Computed values

the Fe-Pt-Co compound Fe2Pt3Co7 in C2/m, No. 12 was studied in r2SCAN+rVV10, where its average volume per atom equals 12.2 Å3/atom.